Crystal, Case, Method, Remark, Shortest nonbonded distance from F of the adsorbed species to Ta of the substrate surface [Å], Largest-magnitude change in S-F bond length on adsorption (signed) [Å]
SF6 on clean Ta-terminated θ-TaN(0001), "molecular adsorption, coverage 1.12 nm⁻²", r2SCAN+rVV10, "the surface is metastable, as it has a lower form; at best metastable, as a reacted form is lower in r2SCAN+rVV10", 3.45, 0.006